{"compound": "Ni4Au2Si7", "space_group": "C2/m", "system": "(001) surface, 22.4 Å film", "method": "hybrid DFT (HSE06)", "remark": "doubtful: it includes the strain energy of another functional's geometry", "surface energy [J/m²]": 1.96}
{"compound": "Ga3Al2N2Sb3", "space_group": "Cm, monoclinic", "system": "(010) face, 3.8 Å thick layer", "method": "hybrid DFT (HSE06)", "remark": "doubtful: it includes the strain energy of another functional's geometry", "surface energy [J/m²]": 0.05}
{"compound": "Sn3Se4", "space_group": "C2/m, monoclinic", "system": "(110) face, 3.8 Å thick layer", "method": "optB86b-vdW", "remark": "doubtful: it includes the strain energy of another functional's geometry", "surface energy [J/m²]": 0.45}
{"compound": "V7Co", "space_group": "I4/mmm, tetragonal", "system": "(100) face, 10.3 Å thick layer", "method": "DFT (LDA)", "remark": "doubtful: it includes the strain energy of another functional's geometry", "surface energy [J/m²]": 3.01}
{"compound": "ScAg8", "space_group": "I4/mmm, tetragonal", "system": "(110) face, 6.1 Å thick layer", "method": "hybrid DFT (HSE06)", "remark": "doubtful: it includes the strain energy of another functional's geometry", "surface energy [J/m²]": 0.78}
{"compound": "Rb2SnZn2Te4", "space_group": "C2/m, monoclinic", "system": "(010) face, 4.4 Å thick layer", "method": "PET-MAD-S 1.6 (machine-learned potential)", "surface energy [J/m²]": 0.24}
{"compound": "Al6P5Sb", "space_group": "C2, monoclinic", "system": "(100) face, 11.8 Å thick layer", "method": "MACE-MPA-0+D3(BJ) (machine-learned potential)", "surface energy [J/m²]": 1.10}
{"compound": "MnFe2CoPt2", "space_group": "P4mm", "system": "(110) surface, 7.4 Å film", "method": "DFT-PBEsol", "surface energy [J/m²]": 2.54}
{"compound": "KScRu2O6", "space_group": "Imm2, orthorhombic", "system": "(100) face, 8.4 Å thick layer", "method": "BEEF-vdW", "remark": "doubtful: it includes the strain energy of another functional's geometry", "surface energy [J/m²]": 0.96}
{"compound": "Mg2SSe", "space_group": "I-42d, tetragonal", "system": "(110) face, 10.2 Å thick layer", "method": "PET-MAD-S 1.6 (machine-learned potential)", "surface energy [J/m²]": 0.62}
{"compound": "KTmS2", "space_group": "R-3m", "system": "(11-20) surface, 6.0 Å film", "method": "PET-OMat-S (machine-learned potential)", "surface energy [J/m²]": 0.73}
{"compound": "Hf2ZrTiN4", "space_group": "R-3m, rhombohedral", "system": "(11-20) face, 6.3 Å thick layer", "method": "rev-vdW-DF2", "remark": "doubtful: it includes the strain energy of another functional's geometry", "surface energy [J/m²]": 3.10}
{"compound": "Pb2SnSTe2", "space_group": "P3m1, trigonal", "system": "(11-20) face, 8.8 Å thick layer", "method": "DFT (r2SCAN)", "surface energy [J/m²]": 0.20}
{"compound": "Ta5Nb4Pd", "space_group": "P4/mmm, tetragonal", "system": "(101) face, 12.8 Å thick layer", "method": "optPBE-vdW", "remark": "doubtful: it includes the strain energy of another functional's geometry", "surface energy [J/m²]": 2.58}
{"compound": "rock-salt AgF", "space_group": "Fm-3m", "system": "(001) surface, 12.2 Å film", "method": "DFT (LDA)", "remark": "doubtful: it includes the strain energy of another functional's geometry", "surface energy [J/m²]": 0.49}
{"compound": "rock-salt InAs", "space_group": "Fm-3m", "system": "(110) surface, 4.0 Å film", "method": "DFT (r2SCAN)", "surface energy [J/m²]": 0.46, "observed": "InAs (F-43m): surface energy = 0.43 J/m² (single crystal, (110) face, indentation)"}
{"compound": "Ga4AlN3P2", "space_group": "C2, monoclinic", "system": "(100) face, 3.8 Å thick layer", "method": "PET-OMat-S (machine-learned potential)", "surface energy [J/m²]": 1.35}
{"compound": "Nb2Ru3Al", "space_group": "P4/mmm, tetragonal", "system": "(101) face, 11.7 Å thick layer", "method": "r²SCAN+SOC", "surface energy [J/m²]": 2.83}
{"compound": "HfPo", "space_group": "Fm-3m", "system": "(001) surface, 5.9 Å film", "method": "DFT (r2SCAN)", "surface energy [J/m²]": -0.56}
{"compound": "Ca3Pd2In3Ge", "space_group": "P-62m", "system": "(10-10) surface, 19.7 Å film", "method": "DFT (r2SCAN)", "surface energy [J/m²]": 0.88}
{"compound": "ZrRuAl", "space_group": "P-62m, hexagonal", "system": "(10-10) face, 8.4 Å thick layer", "method": "MS-B86bl", "remark": "doubtful: it includes the strain energy of another functional's geometry", "surface energy [J/m²]": 1.84}
{"compound": "NiAlGe", "space_group": "F-43m, cubic", "system": "(110) face, 9.9 Å thick layer", "method": "hybrid DFT (HSE06)", "remark": "doubtful: it includes the strain energy of another functional's geometry", "surface energy [J/m²]": 1.50}
{"compound": "LaNiCu2", "space_group": "P-1", "system": "(110) surface, 12.1 Å film", "method": "DFT (LDA)", "remark": "doubtful: it includes the strain energy of another functional's geometry", "surface energy [J/m²]": 1.29}
{"compound": "BaLa2Zn3", "space_group": "P4/mmm, tetragonal", "system": "(110) face, 10.7 Å thick layer", "method": "optPBE-vdW", "remark": "doubtful: it includes the strain energy of another functional's geometry", "surface energy [J/m²]": 0.72}